Q: What does r²SCAN+rVV10 give for Ti (0001) (P6₃/mmc)/BAs (111)A (F4̄3m), fit 2?
A: The shortest nearest-neighbour distance across the interface is 2.15 angstrom and the interfacial dipole energy is 0.833 eV.

Q: What does r²SCAN+rVV10 give for Al (100) (Fm3̄m)/NaCl (100) (Fm3̄m)?
A: The shortest nearest-neighbour distance across the interface is 3.28 angstrom and the interfacial dipole energy is 0.683 eV.